bare rhodium (111) substrate, band of the antisymmetric Mo-Cl stretch of Cl bonded to Mo and Rh (one mode per cell) at the reacting site after the step MoCl5 → MoCl4* + Cl*, supercell cross-section 1.0 nm² by rev-vdW-DF2 (remark: such values missed their lab check in r2SCAN+rVV10; the product may have lower forms) => wave number (harmonic) 308 cm-1
α-cristobalite SiO2(101) with 4.9 single silanols per nm², band of the O-H stretch of hydrogen-bonded OH bonded to Si (one mode per cell) at the reacting site before the step O-Hf(C5H5)2Cl* + H2O → O-Hf(C5H5)2(OH)* + HCl (earlier: HfCp2Cl2 binds at O-H and loses Cl as HCl), 1.6 nm² cell by GGA-PBEsol (remark: such values missed their lab check in r2SCAN+rVV10) => wave number (harmonic) 3367 cm-1
hydroxylated α-Al2O3(0001), with 15.3 bridging OH per nm², band of the O-H stretch of hydrogen-bonded OH bonded to two Al (the higher in wavenumber of 2 such; one mode per cell) at the reacting site before the step O-SiMe3* + Al2Me6 → O-Al2Me5* + SiMe4 (earlier: SiMe3(NMe2) binds at O-H and loses NMe2 as HNMe2), 1.4 nm² cell by rev-vdW-DF2 (remark: such values missed their lab check in r2SCAN+rVV10) => wave number (harmonic) 3725 cm-1
m-ZrO2, aluminum atom occupying a zirconium lattice site adjacent to a nitrogen atom occupying an oxygen lattice site (Al(Zr)–N(O)), charge +3, at a 3-fold site of O, C1 symmetry, local vibrational mode: the highest of 2, mainly a stretch of O-N by r²SCAN (remark: its lab check passed, but had no case like this) => wave number within the harmonic approximation 1249 cm-1, harmonic wavenumber for a supercell of 72 lattice sites with single-k-point sampling 1262 cm-1, harmonic frequency ω with nitrogen-15 substituted for the defect's nitrogen-14 atom 1225 cm-1, harmonic wavenumber after ¹⁶O → ¹⁸O isotopic substitution of one oxygen atom 1.30 Å from the defect's nitrogen 1223 cm-1
bare molybdenum (110) substrate, band of the wag of H bonded to B and Mo (2 modes per cell) at the reacting site after the step BH3 → BH2* + H*, supercell cross-section 1.1 nm² by GGA-PBEsol (remark: such values missed their lab check in r2SCAN+rVV10; the product may have lower forms) => mean harmonic wavenumber weighted by IR intensity 404 cm-1
a-InGaZnO4 surface at a coverage of 6.9 OH/nm², band of the O-H stretch of hydrogen-bonded OH bonded to In and Zr (one mode per cell) at the reacting site after the step O-ZrCl3* + H2O → O-ZrCl2(OH)* + HCl (earlier: ZrCl4 binds at O-H and loses Cl as HCl), supercell cross-section 1.2 nm² by r²SCAN+rVV10 (remark: such values missed their lab check in r2SCAN+rVV10; one small patch, and a learned potential made the glass; other bonds also changed, which the equation doesn't show; the product may have lower forms) => wave number (harmonic) 3041 cm-1, ω_harm (D in place of H) 2217 cm-1
(0001)-oriented β-Si3N4 with 6.0 NH2 and 6.0 NH surface species per nm², band of the antisymmetric Si-N stretch of N bonded to Hf and two Si (one mode per cell) at the reacting site before the step N-H* + N-Hf(NH2)3* → (N)2Hf(NH2)2* + NH3 (earlier: HfCl4 binds at N-H and loses Cl as HCl, then NH3 replaces the grafted group's Cl with NH2, releasing HCl (three times)), supercell cross-section 1.5 nm² by rev-vdW-DF2 (remark: such values missed their lab check in r2SCAN+rVV10) => wave number (harmonic) 1021 cm-1
hydroxylated monoclinic HfO2(-111), with 2.3 terminal OH and 2.3 bridging OH per nm², band of the Mo-O stretch of O bonded to Hf and Mo (one mode per cell) at the reacting site after the step O-MoF5* + H2O → O-MoF4(OH)* + HF (earlier: MoF6 binds at O-H and loses F as HF), 1.3 nm² cell by GGA-PBEsol (remark: such values missed their lab check in r2SCAN+rVV10; other bonds also changed, which the equation doesn't show; the product may have lower forms) => wave number (harmonic) 891 cm-1
bare W(110), band of the antisymmetric deformation of CH3 bonded to N (the lower in wavenumber of 2 such; 2 modes per cell) at the reacting site after the step SiMe3(NMe2) → SiMe3* + NMe2*, 1.1 nm² cell by rev-vdW-DF2 (remark: such values missed their lab check in r2SCAN+rVV10; the product may have lower forms) => mean harmonic wavenumber weighted by IR intensity 1338 cm-1
A-La2O3, aluminum atom occupying a lanthanum lattice site adjacent to an yttrium atom occupying a lanthanum lattice site (Al(La)–Y(La)), charge 0, C1 but nearly Cs symmetry, local vibrational mode: the 2nd highest of 4, mostly of atoms other than the defect's Al by r²SCAN (remark: its lab check passed, but had no case like this) => wave number within the harmonic approximation 680 cm-1, harmonic wavenumber after ¹⁶O → ¹⁸O isotopic substitution of one oxygen atom 1.80 Å from the defect's aluminum 660 cm-1
bare Si(111)-2×2 with adatoms, band of the antisymmetric Ge-H stretch of GeH3 bonded to Si (4 modes per cell) at the reacting site after the step Ge2H6(g) → GeH3* + GeH3* (at an adatom and the nearest rest atom (bare Si and bare Si)), supercell cross-section 1.5 nm² by rev-vdW-DF2 (remark: the product may have lower forms) => mean harmonic wavenumber weighted by IR intensity 2055 cm-1
alpha-quartz GeO2 [P3121], Si on Ge's site, charge 0, C2 symmetry, local vibrational mode: the 10th highest of 10, in a phonon gap by r²SCAN (remark: its lab check passed, but had no case like this) => wave number within the harmonic approximation 370 cm-1, harmonic frequency with the defect's ²⁸Si replaced by ³⁰Si 369 cm-1
bare ruthenium (0001) substrate, band of the symmetric Ti-Cl stretch of Cl bonded to Ru and Ti (mixed with the Ti-Cl stretch of Cl bonded to two Ru and Ti; Ru-Ti stretch of Ti bonded to three Cl and Ru; one mode per cell) at the reacting site after the step TiCl4 → TiCl3* + Cl*, supercell cross-section 1.0 nm² by r²SCAN+rVV10 (remark: such values missed their lab check in r2SCAN+rVV10; the product may have lower forms) => wave number (harmonic) 331 cm-1
wurtzite GaN [P63mc], As on N's site next to P on N's site, charge 0, C1 symmetry, local vibrational mode: the 2nd highest of 3, in a phonon gap by r²SCAN (remark: its lab check passed, but had no case like this) => wave number within the harmonic approximation 480 cm-1
bare iridium (111) substrate, band of the symmetric Mo-O stretch of O bonded to Ir and Mo (one mode per cell) at the reacting site before the step MoO2Cl* → MoO2* + Cl* (earlier: MoO2Cl2 dissociates at its bond to Cl), supercell cross-section 1.0 nm² by r²SCAN+rVV10 (remark: such values missed their lab check in r2SCAN+rVV10) => wave number (harmonic) 811 cm-1
wurtzite BeO [P63mc], oxygen-site vacancy adjacent to a hydrogen interstitial (V(O)–H(i)), charge -1, Cs symmetry, local vibrational mode: the 2nd highest of 3 by RPBE at r²SCAN's lattice => wave number within the harmonic approximation 1689 cm-1